Simulation summary

## InGaZnO4 (indium gallium zinc oxide) in P2/m, no. 10, N dopant on an O site, cation-ordered structure, O site coordinated by 2 Ga + 2 Zn (mean distance 1.99 Å), total magnetic moment 2 μB for q = +3 and 1 μB for q = +2
HSE06 results
remark: one charge is never the lowest (negative U); the spin is unsure; an unsure charge correction; such values missed their lab check
Franck–Condon shift dFC in charge state +3, from the geometry of charge state +2: 1.34 eV
S (q = +3, from the q = +2 geometry): 56
effective mode energy in charge state +3, one-dimensional +3/+2 configuration coordinate: 20 meV
Franck–Condon shift dFC in charge state +2, from the geometry of charge state +3: 1.60 eV
S (q = +2, from the q = +3 geometry): 61
effective mode energy in charge state +2, one-dimensional +3/+2 configuration coordinate: 23 meV

## beta-trisilicon tetranitride in P63/m, no. 176, S dopant on a N site, on N bonded to 3 Si at 1.74 Å on average, magnetization 0 μB per cell at charge -1 and 1 μB per cell at charge -2, not the lowest-energy form at charge -1
HISS results
remark: it has rearranged away from the named sites; one charge is never the lowest (negative U); such values missed their lab check
Franck–Condon shift dFC in charge state -1, from the geometry of charge state -2: 1.26 eV
S (q = -1, from the q = -2 geometry): 39
effective mode energy in charge state -1, one-dimensional -1/-2 configuration coordinate: 28 meV
Franck–Condon shift dFC in charge state -2, from the geometry of charge state -1: 1.34 eV
S (q = -2, from the q = -1 geometry): 39
effective mode energy in charge state -2, one-dimensional -1/-2 configuration coordinate: 30 meV

## α-aluminum(III) oxide, Cr dopant on an Al site, total spin moment of 3 μB in the 0 charge state and 4 μB in the -1 charge state
HISS results
remark: such values missed their lab check
Franck–Condon shift dFC in charge state 0, from the geometry of charge state -1: 1.72 eV
S (q = 0, from the q = -1 geometry): 24
effective mode energy in charge state 0, one-dimensional 0/-1 configuration coordinate: 66 meV
Franck–Condon shift dFC in charge state -1, from the geometry of charge state 0: 1.74 eV
S (q = -1, from the q = 0 geometry): 26
effective mode energy in charge state -1, one-dimensional 0/-1 configuration coordinate: 61 meV

## diamond cubic elemental silicon, substitutional Pt dopant paired with a substitutional Zn dopant, total spin moment of 0 μB in the 0 charge state and 1 μB in the -1 charge state
HISS results
remark: such values missed their lab check
Franck–Condon shift dFC in charge state 0, from the geometry of charge state -1: 0.18 eV
S (q = 0, from the q = -1 geometry): 16
effective mode energy in charge state 0, one-dimensional 0/-1 configuration coordinate: 11 meV
Franck–Condon shift dFC in charge state -1, from the geometry of charge state 0: 0.16 eV
S (q = -1, from the q = 0 geometry): 16
effective mode energy in charge state -1, one-dimensional 0/-1 configuration coordinate: 10 meV